## ordered HgS$_{0.6}$Se$_{0.4}$ (I$\bar{4}$m2, #119), on the lattice of Cd5S3Se2
HSE06 results
theoretical energy gap: 0.2 eV